formula  space group  functional  result
F6FeSr  R-3m, #166  HSE06  max. abs. magnetic moment per Fe atom (within atomic spheres) 3.38 Bohr magnetons; max. abs. magnetic moment per F atom (within atomic spheres) 0.11 Bohr magnetons
B3MnMo3  Cmcm, #63  r2SCAN + SOC  magnetocrystalline anisotropy constant 0.83 MJ/m³; magneto-crystalline anisotropy energy E_MCA 0.38 meV per magnetic atom; μ₀H_a 6.5 T; magnetic hardness parameter 3.20; theoretical maximum energy product 20 kJ/m³